r2SCAN and r2SCAN+rVV10 gives tetragonal Cu2MgSiTe4 (I-42m, No. 121) a highest polar longitudinal frequency of 370 cm-1.
r2SCAN predicts that SrNbO2N (Ima2) has an energy above hull of 0.0 meV/atom, a cohesive energy of 6.29 eV/atom and a density of 5.59 g/cm³.
r2SCAN gives cubic Cr3Rh (Pm-3n, No. 223) a rms displacement along one axis at 0 K (Cr) of 0.042 Å and a rms displacement along one axis at 0 K (Rh) of 0.035 Å.
r2SCAN+U predicts that Na2NiV2O4F6·2H2O (P21/c) has a rms displacement along one axis at 0 K (Na) of 0.068 Å, a rms displacement along one axis at 0 K (Ni) of 0.043 Å, a rms displacement along one axis at 0 K (V) of 0.040 Å, a rms displacement along one axis at 0 K (O) of 0.066 Å, a rms displacement along one axis at 0 K (H) of 0.155 Å and a rms displacement along one axis at 0 K (F) of 0.064 Å.